First-principles data

[DFT-r2SCAN] Co3NiAs12 (R-3) (remark: the magnetic order is undecided): net moment = 0.04 μB per atom
[DFT-r2SCAN] Li-In compound Li2In (Cmcm): net moment = 0.00 μB per atom
[DFT-r2SCAN] Ce8ThC9 (cerium thorium carbide) (I4/mmm): net moment = 0.00 μB per atom
[DFT-r2SCAN] YS2 (P21/c): net moment = 0.00 μB per atom